Simulation summary

DFT-PBE run on baddeleyite-type TiO2 (P2_1/c) finished: shortest distance from Ti to another atom = 1.870 Å